First-principles data

GGA-PBEsol gives elpasolite Cs2NaYbCl6 (remark: doubtful) a hole eff. mass (directional harmonic avg.) of 1.703 m_e.